C₄Si₃W (P3m1) was studied in PET-MAD-S 1.6 (machine-learned potential), where its stiffness matrix element C44 equals 58.30 GPa and its Poisson's ratio (Hill) equals 0.296.

Within PBE+D4, a slab model of the (100) surface of As₂GaIn (approximately 12 Å in thickness, {11-20}-oriented with respect to the parent hexagonal axes) is found to have an electron affinity (EA) of 4.05 eV.

Within r2SCAN+rVV10, Sb substituting for Mo (site 2 of 2) in WMo3S8 (Imm2) (1 in 6) is found to have a total spin moment per cell of 0.925 μB and a largest single-site spin moment (m_max) of 0.227 μB.

Within DFT-PBEsol, Li2AgCd (F-43m) is found to have a lattice parameter a of 6.463 Å, a calculated density of 5.761 g/cc, a mean distance to the closest neighbouring atom of 2.799 Å and a shortest interatomic distance d_min of 2.799 Å.

Within DFT-PBEsol, the (10-10) Cr₂Ta surface (P6₃/mmc) (8.4 Å thick) (remark: doubtful) is found to have an E_vac − E_F of 4.36 eV.

L10 NiPd (P4/mmm) was studied in DFT-PBE, where its lattice parameter a equals 2.708 Å, its unit cell dimension c equals 3.609 Å, its calculated density equals 10.36 g/cc, its mean distance to the closest neighbouring atom equals 2.631 Å and its shortest interatomic distance d_min equals 2.631 Å.

the (11-20) Cd₂SSe surface (P3m1) (4.3 Å thick) was studied in PET-OMAD-S (machine-learned potential), where its γ_surf equals 0.30 J/m2.

Within PET-OMat-S (machine-learned potential), a neutral Si vacancy (site 1 of 3) in Ge₇Si₃ (R3m) (30-atom simulation cell, Ge-rich chemical potentials) is found to have a formation energy of 2.76 eV.

Within DFT-PBE, C₂TaV (P4/mmm) is found to have a D(E) averaged from about 0.4 eV below to about 0.4 eV above E_F of 0.498 states/eV per atom.

the (110) B2 CoSi surface (13.8 Å thick) was studied in DFT-PBE, where its mean distance to the closest neighbouring atom equals 2.356 Å, its film thickness measured between the outermost atomic centers equals 11.99 Å and its shortest interatomic distance d_min equals 2.288 Å.

Within r2SCAN+SOC, Bi₃Sb (Fm-3m) (remark: doubtful) is found to have a D(E) averaged from about 0.4 eV below to about 0.4 eV above E_F of 0.595 states/eV per atom.

BeF₂ (P6₂22) was studied in PBE0, where its calculated widest band gap in the vicinity of the Fermi level equals 11.20 eV and its calculated HOMO-LUMO gap equals 11.20 eV.

A slab model of the (100) surface of Al₃Ti (with a thickness of about 10 Å) was studied in RPBE, where its D(E) averaged from about 0.2 eV below to about 0.2 eV above E_F equals 0.721 states/eV per atom.

Within DFT-PBE, the (11-20) CaNPZr surface (R3m) (3.5 Å thick) is found to have an IP of 4.43 eV.

A two-dimensional crystal of Bi₂GeTe₄ (R3m) (2 ML) was studied in rev-vdW-DF2 (remark: doubtful), where its E_vac − E_F equals 5.44 eV.

K₃Nb₂O₉Ta (Amm2) was studied in MACE-MPA-0+D3(BJ) (machine-learned potential), where its formation enthalpy equals -2.73 eV atom⁻¹.

the (11-20) CrCuSe₂ surface (R3m) (7.3 Å thick) was studied in DFT-r2SCAN, where its magnetic moment equals 0.75 Bohr magnetons per atom.

Within DFT (LDA), a Sn substitutional on Ge in GeSb₂Te₄ (R-3m) (1-in-4 replacement) is found to have a substitution energy E_sub of -0.41 eV.

Within DFT-r2SCAN, a C substitutional on B in B₆Ca (Pm-3m) (with 4.17% carbon) is found to have a lattice parameter a of 4.114 Å, an average nearest-neighbor distance at the 5-coordinate dopant site of 1.665 Å and an atomic volume change ΔΩ/Ω_0 of -1.897 %.

TaTi3Si4 (Pmmm) was studied in DFT-r2SCAN, where its D(E) averaged from about 0.4 eV below to about 0.4 eV above E_F equals 0.545 states/eV per atom.

CMgMn₃ (Pm-3m) was studied in PET-OMat-S (machine-learned potential), where its compression modulus equals 121 GPa.

Within HSE06@PBE, ilmenite-type LiNbO3 (R-3) is found to have a calculated E_g of 5.84 eV. Experimentally, LiNbO3 (trigonal, R3c) has a band gap of 4.0 eV.

Within r2SCAN+D3(BJ)-ATM, TaW7N8 (Pm) is found to have a D(E) averaged from about 0.4 eV below to about 0.4 eV above E_F of 0.460 states/eV per atom.

Within DFT-PBEsol, a sheet of Zr2Sn2S4TeSe3 is found to have a mean distance to the closest neighbouring atom of 2.587 Å, a thickness d from the bottommost to the topmost atom of 3.344 Å, a lattice parameter a of 7.338 Å, a cell parameter along the b axis of 13.27 Å, a mean Se–neighbor distance (3 nearest neighbors) of 2.719 Å and a mean Te–neighbor distance (3 nearest neighbors) of 2.940 Å.